First-principles data

At the Boltzmann transport at a constant relaxation time (r2SCAN's bands fitted to HSE06's, with spin-orbit coupling) level, antimony telluroiodide (SbTeI) in R-3 (temperature: 600, bands: hse06, doping: 21) shows a Seebeck coefficient with 10²¹ holes per cm³ at 600 K from the bands alone of 74 μV/K, a conductivity mass with 10²¹ holes per cm³ at 600 K of 1.77 mₑ, a complexity factor with 10²¹ holes per cm³ at 600 K of 0.6, a peak power factor with holes at 600 K for 10 fs of 15.8 μW/(cm K²), a peak power factor with holes at 600 K for 10 fs along the best axis of 31.4 μW/(cm K²) and a ratio of the best axis's peak power factor with holes at 600 K to the worst axis's at that doping of 4.0.
At the Boltzmann transport at a constant relaxation time (r2SCAN's bands fitted to HSE06's, with spin-orbit coupling) level, platinum diarsenide (PtAs2) in Pa-3 (temperature: 600, bands: hse06, doping: 21) shows a Seebeck coefficient with 10²¹ holes per cm³ at 600 K from the bands alone of 89 μV/K, a conductivity mass with 10²¹ holes per cm³ at 600 K of 0.30 mₑ, a complexity factor with 10²¹ holes per cm³ at 600 K of 12.0, a peak power factor with holes at 600 K for 10 fs of 76.5 μW/(cm K²), a peak power factor with holes at 600 K for 10 fs along the best axis of 76.5 μW/(cm K²) and a ratio of the best axis's peak power factor with holes at 600 K to the worst axis's at that doping of 1.0.
At the Boltzmann transport at a constant relaxation time (r2SCAN's bands fitted to HSE06's, with spin-orbit coupling) level, Cu3O in P42/nnm (temperature: 600, bands: hse06, doping: 21) shows a Seebeck coefficient with 10²¹ holes per cm³ at 600 K from the bands alone of 73 μV/K, a conductivity mass with 10²¹ holes per cm³ at 600 K of 1.62 mₑ, a complexity factor with 10²¹ holes per cm³ at 600 K of 0.7, a peak power factor with holes at 600 K for 10 fs of 8.2 μW/(cm K²), a peak power factor with holes at 600 K for 10 fs along the best axis of 10.1 μW/(cm K²) and a ratio of the best axis's peak power factor with holes at 600 K to the worst axis's at that doping of 2.4.
At the Boltzmann transport at a constant relaxation time (r2SCAN's bands fitted to HSE06's, with spin-orbit coupling) level, TiTa2SbTe6 in Fmm2 (temperature: 600, bands: hse06, doping: 21) shows a Seebeck coefficient with 10²¹ holes per cm³ at 600 K from the bands alone of 124 μV/K, a conductivity mass with 10²¹ holes per cm³ at 600 K of 3.45 mₑ, a complexity factor with 10²¹ holes per cm³ at 600 K of 0.6, a peak power factor with holes at 600 K for 10 fs of 15.2 μW/(cm K²), a peak power factor with holes at 600 K for 10 fs along the best axis of 18.2 μW/(cm K²) and a ratio of the best axis's peak power factor with holes at 600 K to the worst axis's at that doping of 1.5.
At the Boltzmann transport at a constant relaxation time (r2SCAN's bands fitted to HSE06's, with spin-orbit coupling) level, AgGe2SbTe4 in R-3m (temperature: 600, bands: hse06, doping: 21) shows a Seebeck coefficient with 10²¹ holes per cm³ at 600 K from the bands alone of 83 μV/K, a conductivity mass with 10²¹ holes per cm³ at 600 K of 0.38 mₑ, a complexity factor with 10²¹ holes per cm³ at 600 K of 7.6, a peak power factor with holes at 600 K for 10 fs of 68.1 μW/(cm K²), a peak power factor with holes at 600 K for 10 fs along the best axis of 69.7 μW/(cm K²) and a ratio of the best axis's peak power factor with holes at 600 K to the worst axis's at that doping of 1.0.
According to Boltzmann transport at a constant relaxation time (r2SCAN's bands fitted to HSE06's, with spin-orbit coupling), Mg2NiO4 in Imma (temperature: 600, bands: hse06, doping: 21) has a Seebeck coefficient with 10²¹ holes per cm³ at 600 K from the bands alone of 213 μV/K, a conductivity mass with 10²¹ holes per cm³ at 600 K of 3.13 mₑ, a complexity factor with 10²¹ holes per cm³ at 600 K of 2.3, a peak power factor with holes at 600 K for 10 fs of 40.9 μW/(cm K²), a peak power factor with holes at 600 K for 10 fs along the best axis of 98.6 μW/(cm K²) and a ratio of the best axis's peak power factor with holes at 600 K to the worst axis's at that doping of 7.2.
According to Boltzmann transport at a constant relaxation time (r2SCAN's bands fitted to HSE06's, with spin-orbit coupling), Mg2Ni3O8 in P63mc (temperature: 600, bands: hse06, doping: 21) has a Seebeck coefficient with 10²¹ holes per cm³ at 600 K from the bands alone of 212 μV/K, a conductivity mass with 10²¹ holes per cm³ at 600 K of 6.07 mₑ, a complexity factor with 10²¹ holes per cm³ at 600 K of 0.8, a peak power factor with holes at 600 K for 10 fs of 20.8 μW/(cm K²), a peak power factor with holes at 600 K for 10 fs along the best axis of 26.4 μW/(cm K²) and a ratio of the best axis's peak power factor with holes at 600 K to the worst axis's at that doping of 2.7.
At the Boltzmann transport at a constant relaxation time (r2SCAN's bands fitted to HSE06's, with spin-orbit coupling) level, Ca2FePdH6 in Fm-3m (temperature: 600, bands: hse06, doping: 21) shows a Seebeck coefficient with 10²¹ holes per cm³ at 600 K from the bands alone of 209 μV/K, a conductivity mass with 10²¹ holes per cm³ at 600 K of 0.80 mₑ, a complexity factor with 10²¹ holes per cm³ at 600 K of 16.6, a peak power factor with holes at 600 K for 10 fs of 154.1 μW/(cm K²), a peak power factor with holes at 600 K for 10 fs along the best axis of 154.1 μW/(cm K²) and a ratio of the best axis's peak power factor with holes at 600 K to the worst axis's at that doping of 1.0.
According to Boltzmann transport at a constant relaxation time (r2SCAN's bands fitted to HSE06's, with spin-orbit coupling), Cd2Ni3O8 in C2/m (temperature: 600, bands: hse06, doping: 21) has a Seebeck coefficient with 10²¹ holes per cm³ at 600 K from the bands alone of 171 μV/K, a conductivity mass with 10²¹ holes per cm³ at 600 K of 3.82 mₑ, a complexity factor with 10²¹ holes per cm³ at 600 K of 1.0, a peak power factor with holes at 600 K for 10 fs of 21.6 μW/(cm K²), a peak power factor with holes at 600 K for 10 fs along the best axis of 36.2 μW/(cm K²) and a ratio of the best axis's peak power factor with holes at 600 K to the worst axis's at that doping of 7.2.
According to Boltzmann transport at a constant relaxation time (r2SCAN's bands fitted to HSE06's, with spin-orbit coupling), AgScOSe in P4/nmm (temperature: 600, bands: hse06, doping: 21) has a Seebeck coefficient with 10²¹ holes per cm³ at 600 K from the bands alone of 149 μV/K, a conductivity mass with 10²¹ holes per cm³ at 600 K of 0.76 mₑ, a complexity factor with 10²¹ holes per cm³ at 600 K of 8.0, a peak power factor with holes at 600 K for 10 fs of 83.7 μW/(cm K²), a peak power factor with holes at 600 K for 10 fs along the best axis of 125.0 μW/(cm K²) and a ratio of the best axis's peak power factor with holes at 600 K to the worst axis's at that doping of 33.6.
According to Boltzmann transport at a constant relaxation time (r2SCAN's bands fitted to HSE06's, with spin-orbit coupling), BaSr2PbTe4 in Pmmm (temperature: 600, bands: hse06, doping: 21) has a Seebeck coefficient with 10²¹ holes per cm³ at 600 K from the bands alone of 132 μV/K, a conductivity mass with 10²¹ holes per cm³ at 600 K of 0.92 mₑ, a complexity factor with 10²¹ holes per cm³ at 600 K of 4.6, a peak power factor with holes at 600 K for 10 fs of 59.0 μW/(cm K²), a peak power factor with holes at 600 K for 10 fs along the best axis of 111.9 μW/(cm K²) and a ratio of the best axis's peak power factor with holes at 600 K to the worst axis's at that doping of 3.8.
At the Boltzmann transport at a constant relaxation time (r2SCAN's bands fitted to HSE06's, with spin-orbit coupling) level, Ba3PbTe4 in Cmcm (temperature: 600, bands: hse06, doping: 21) shows a Seebeck coefficient with 10²¹ holes per cm³ at 600 K from the bands alone of 118 μV/K, a conductivity mass with 10²¹ holes per cm³ at 600 K of 1.21 mₑ, a complexity factor with 10²¹ holes per cm³ at 600 K of 2.4, a peak power factor with holes at 600 K for 10 fs of 32.6 μW/(cm K²), a peak power factor with holes at 600 K for 10 fs along the best axis of 92.0 μW/(cm K²) and a ratio of the best axis's peak power factor with holes at 600 K to the worst axis's at that doping of 23.1.
At the Boltzmann transport at a constant relaxation time (r2SCAN's bands fitted to HSE06's, with spin-orbit coupling) level, BaCeAs2 in R-3m (temperature: 600, bands: hse06, doping: 21) shows a Seebeck coefficient with 10²¹ holes per cm³ at 600 K from the bands alone of 148 μV/K, a conductivity mass with 10²¹ holes per cm³ at 600 K of 1.09 mₑ, a complexity factor with 10²¹ holes per cm³ at 600 K of 4.5, a peak power factor with holes at 600 K for 10 fs of 56.4 μW/(cm K²), a peak power factor with holes at 600 K for 10 fs along the best axis of 66.6 μW/(cm K²) and a ratio of the best axis's peak power factor with holes at 600 K to the worst axis's at that doping of 1.3.